Calculations on cubic NaAgO (F-43m, #216) (-2% (001) biaxial strain) with DFT-PBEsol yield an energy relative to the unstrained structure of 6.007 meV atom⁻¹ and a mean in-plane stress σ<sub>∥</sub> (positive = tensile) of -3.224 GPa.